Crystal	Space group	Method	Remark	Energy of mixing from Pb2Sn2S3Te and Pb2Sn2Se3Te in the Cm structure [meV/atom]
Pb2Sn2Se2STe	Cm	LDA	doubtful: it includes the strain energy of another functional's geometry	1.852
Pb2Sn2SeS2Te	Cm	HISS	-	-1.166